| compound | system | functional | remark | result |
|---|---|---|---|---|
| bare W(110) | reaction SiH2I2 → SiH2I* + I* at a full inhibitor layer of aniline (bound by aniline → C6H6N* + ½ H2; 2.0 per nm²), less one molecule per cell,, 1.48 nm² cell, gas at 10 Pa | transition-state theory on r²SCAN+rVV10 | not checked against measurements; an upper limit; other bonds change too; with estimated vibrations | log10(net TOF / s⁻¹) at 250 °C, without competing reactions 4.1; log10(net TOF / s⁻¹) at 400 °C, without competing reactions 4.1; log10(net TOF / s⁻¹) at 550 °C, without competing reactions 4.0 |
| amorphous SiO2 with 4.1 OH per nm² | reaction O-H* + Ru(dmbd)(CO)3 → O-Ru(CO)3(dmbd·H)* (Ru(dmbd)(CO)3 = tricarbonyl(2,3-dimethylbutadiene)ruthenium) at a full inhibitor layer of butylphosphonic acid (bound by BuPO3H2 + OH* → PC4H10O3* + H2O; 3.4 per nm²), 1.45 nm² cell, gas at 10 Pa | transition-state theory on r²SCAN+rVV10 | not checked against measurements; from a constrained structure, not a true saddle; one patch of a glass that a learned potential made; the final products' energy is unknown; the slab has a lower form; with estimated vibrations | log10(net TOF / s⁻¹) at 150 °C, without competing reactions -55.8; log10(net TOF / s⁻¹) at 250 °C, without competing reactions -45.3; log10(net TOF / s⁻¹) at 350 °C, without competing reactions -38.2 |
| non-crystalline Al$_2$O$_3$ with 7.2 surface OH groups per square nanometer | reaction Mo(CO)6 → Mo(CO)5* + CO at a full inhibitor layer of butyl(dimethylamino)dimethylsilane (bound by SiMe2(nBu)(NMe2) + H* → SiC6H15* + C2H7N; 2.7 per nm²), cell footprint 1.11 nm², gas pressure set to 10 Pa | transition-state theory on r²SCAN+rVV10 | not checked against measurements; from a constrained structure, not a true saddle; one patch of a glass that a learned potential made; the final products' energy is unknown; the slab has a lower form; with estimated vibrations | log10(net TOF / s⁻¹) at 150 °C, without competing reactions -64.2; log10(net TOF / s⁻¹) at 250 °C, without competing reactions -52.0; log10(net TOF / s⁻¹) at 350 °C, without competing reactions -43.7 |
| clean Ru(0001) | reaction [C2H5O]* + RuCp2 → C5H5* + [C2H5O]Ru(C5H5) (RuCp2 = bis(cyclopentadienyl)ruthenium) at a full inhibitor layer of ethanol (bound by EtOH → C2H5O* + ½ H2; 5.7 per nm²), cell footprint 1.57 nm², gas pressure set to 10 Pa | transition-state theory on rev-vdW-DF2//r²SCAN+rVV10 | not checked against measurements; a lower path may exist; from a constrained structure, not a true saddle; with estimated vibrations | log10(net TOF / s⁻¹) at 150 °C, without competing reactions -37.6; log10(net TOF / s⁻¹) at 250 °C, without competing reactions -30.5; log10(net TOF / s⁻¹) at 350 °C, without competing reactions -25.6 |
| non-crystalline HfO$_2$ with 6.7 surface OH groups per square nanometer | reaction OH* + MeSH → SMe* + H2O (MeSH = methanethiol), cell footprint 1.19 nm², gas pressure set to 10 Pa | transition-state theory on HSE06-D3(BJ)//r²SCAN+rVV10 | r2SCAN+rVV10 missed its lab check on sticking probabilities; an unconfirmed saddle; one patch of a glass that a learned potential made; the product isn't quite the equation's; the saddle may be that of another motion; with estimated vibrations | log10(net TOF / s⁻¹) at 150 °C, without competing reactions 3.7; log10(net TOF / s⁻¹) at 250 °C, without competing reactions 3.7; log10(net TOF / s⁻¹) at 350 °C, without competing reactions 3.5; log10(net TOF / s⁻¹) at 450 °C, without competing reactions 3.2 |
| β-Si$_3$N$_4$(0001) with 6.0 OH/nm² and 6.0 NH/nm² | reaction N-H* + butanal → N-(butanal·H)*, cell footprint 1.50 nm², gas pressure set to 10 Pa | transition-state theory on rev-vdW-DF2//r²SCAN+rVV10 | this method missed its lab check on sticking probabilities; a lower path may exist; the product can fall back, so it assumes a further step that takes 1 s; the slab has a lower form; with estimated vibrations | log10(net TOF / s⁻¹) at 150 °C, without competing reactions -27.1; log10(net TOF / s⁻¹) at 250 °C, without competing reactions -24.7; log10(net TOF / s⁻¹) at 350 °C, without competing reactions -23.1; log10(net TOF / s⁻¹) at 450 °C, without competing reactions -21.9 |